Compound & Case & Functional & Remark & Result \\
\hline
clean Ir(111) & O atom (in OH; bonded to H, and to 2 Ir of the surface) of the adsorbed product of the step H2O → OH* + H* (H2O dissociates at a bond to H), coverage 0.98 per nm² & RPBE ΔSCF on r2SCAN+rVV10 geometries & the product may have lower forms & oxygen 1s electron binding energy below the Fermi level after calibration against a single experimental peak 530.71 eV \\
TiN(001)/m-HfO2(010)/TiN(001) (+3.7 O/nm²) & O atom (bonded to 1 Nb at 1.94 Å and 2 Hf at 2.05 to 2.24 Å; bonded to the added Nb; 4.3 Å into the monoclinic HfO2(010) from the electrode's outer plane) at Nb on Hf's site (2.9 Å into the monoclinic HfO2(010) from the electrode's outer plane) in a stack & LAK ΔSCF on r2SCAN geometries & atoms' shifts narrowly missed their lab check; one small model of the interface; the oxide's binding energies are probably too high & O 1s CEBE (zero at E_F, scale calibrated to one measured line) 530.53 eV \\
hydroxylated wurtzite ZnO(0001) with a bridging OH density of 5.6 × 10¹⁴ cm⁻² & surface O atom (bonded to H and 2 Zn; donating an H bond to O; 0.1 Å above the adsorbate-free surface's top heavy atom) beside intact adsorbed MeOH, coverage 0.92 per nm² & HSE06 ΔSCF on r2SCAN+rVV10 geometries & the slab has an unscreened polarization field; the slab's own field lowers the top's lines by roughly 0.2 eV against the substrate's; a bond of the surface opens & oxygen 1s ionisation energy referred to the adsorbate-free surface's vacuum level after calibration against a single measured line 533.86 eV; O 1s CLS relative to the substrate component 0.75 eV \\
TaN(001)/a-Al2O3/TaN(001) MIM structure with 4.8 added oxygen atoms per nm² & mean line of the regular O atoms 3 to 5.5 Å from the metal in the amorphous Al2O3 in a stack & PBEsol ΔSCF on r2SCAN geometries & one small model of the interface; the stack has a lower, rebuilt form; the oxide's binding energies are probably too high & O 1s CEBE (zero at E_F, scale calibrated to one measured line) 532.10 eV \\
gaseous dichlorodioxochromium (CrO2Cl2) & O atom (bonded to Cr; one of 2 alike), isolated molecule & RPBE ΔSCF on r2SCAN+rVV10 geometries & - & O 1s binding energy (referenced to the vacuum level, calibrated to one measured line) 538.58 eV; O 1s core-level shift with respect to O bound to 2 H atoms in gaseous H2O -1.32 eV \\
clean AlN(10-10) slab & O atom (in CHO2; bonded to C, and to Al of the surface; one of 2 alike) of reacted HCOOH (split into CHO2 (on Al) and H (on N)), coverage 1.08 per nm² & PBEsol ΔSCF on r2SCAN+rVV10 geometries & its lab check passed, but had no case like this; other products may be lower; less sure, as electrons probably drifted into a level that the hole pulls down & oxygen 1s ionisation energy referred to the adsorbate-free surface's vacuum level after calibration against a single measured line 538.10 eV \\
TaN(001)/a-HfO2/TaN(001) stack & O atom (bonded to 4 Hf at 2.14 to 2.81 Å and 1 Ta at 2.16 Å; 2.0 Å into the amorphous HfO2 from the electrode's outer plane) in a stack & LAK ΔSCF on r2SCAN geometries & atoms' shifts narrowly missed their lab check; one small model of the interface; the oxide's binding energies are probably too high & O 1s CEBE (zero at E_F, scale calibrated to one measured line) 531.06 eV \\
bare anatase-phase TiO2 (101) substrate & O atom (in ClMoO2; bonded to Mo, and to Ti of the surface) of the adsorbed product of the step MoO2Cl2 → MoO2Cl* + Cl*, coverage 0.86 per nm² & HSE06 ΔSCF on r2SCAN+rVV10 geometries & its lab check passed, but had no case like this; the product may have lower forms & oxygen 1s ionisation energy referred to the adsorbate-free surface's vacuum level after calibration against a single measured line 536.59 eV; O 1s CLS relative to the substrate component 0.95 eV \\